DFT results

According to r²SCAN, tetragonal ThPt3B (space group P4mm, #99) has a density of 16.51 g/cm³, an energy above competing phases of -33 meV/atom, a cohesive energy of 6.81 eV/atom and a states at Fermi level of 0.52 per eV per atom.

At the r2SCAN+rVV10 level, hexagonal Ta2CdC (space group P63/mmc, #194) shows a formation energy of -0.41 eV per atom.

At the r2SCAN+rVV10 level, trigonal Rb2RaO2 (0001) (space group P-3m1, #164) shows a surface energy of 0.11 J/m².

According to r²SCAN, rhombohedral Pd3Ga4 (space group R-3m, #166) has a volume of 15.8 Å³ per atom.

At the r²SCAN level, chalcopyrite CuAlTe2 shows a density of 5.24 g/cm³, an energy above competing phases of -35 meV/atom and a cohesive energy of 3.43 eV/atom. In the lab, it shows a density of 5.5 g/cm³ (chalcopyrite).

At the r²SCAN level, the (110) surface of rutile MgF2 (space group P42/mnm) shows a surface energy of 0.78 J/m².

At the r2SCAN+rVV10 level, the (111) surface of AcBO3 (space group P21/m) shows a surface energy of 0.97 J/m².

At the HSE06 level, tetragonal Cs2NaLaBr6 (space group I4/m, #87) shows a calculated least direct gap of 5.66 eV.

At the r²SCAN level, cubic MgNi3B (space group Pm-3m, #221) shows a magnetic moment of 0.11 μB per atom.

At the VASP (PBEsol) level, Nb-doped WS2 (10^20.7 cm⁻³) grown at 1100 °C with an anion share of 0.9 shows a log10 of the holes per cm³ of 20.70 and a supersaturation of -0.229 eV.

According to r2SCAN+rVV10, cubic Cu3PaS4 (space group P-43m, #215) has a volume of 22.7 Å³ per atom.

According to r²SCAN, orthorhombic NdRhCuGe2 (space group Cmme, #67) (remark: 4f moments left out) has a magnetic moment of 0.00 μB per atom.

At the r²SCAN level, KHg2-type SrAl2 shows a magnetic moment of 0.00 μB per atom.

According to r2SCAN+rVV10, YBF (space group P-3m1) (remark: the magnetic order is undecided) has a magnetic moment of 0.05 μB per atom.

At the r²SCAN level, rhombohedral Li10MgCd2H16 (space group R-3m, #166) shows a binding energy of a hydrogen-like donor of 88.08 meV, an orbital radius of a hydrogen-like donor of 7.1 Å and a static permittivity that screens a point charge of 11.2.

At the r²SCAN level, ZrTa6B14 (space group P6/m) shows a volume of 9.3 Å³ per atom.